Computed values

According to r²SCAN+rVV10, an m-Hf0.5Zr0.5O2 (-111) slab in vacuum (P21/c, 6 cation layers) (In-doped on Hf sites, 2 In and 1 O vacancy per 44 Å² cell, Hf and Zr alternating by plane, bare, dopants in the second cation layer) (remark: not checked against measurements; includes a move of the O vacancy to the surface) has a mean In ECoN of 6.45, an average length of the bonds formed by indium of 2.210 angstrom, an average atoms-in-molecules (AIM) charge on indium of 2.00 e, a min. In–In pair distance of 3.35 angstrom, a distance from the O vacancy to the nearest In atom of 4.67 angstrom and a mean Δ(bond vector) far from dopants of 0.05 angstrom.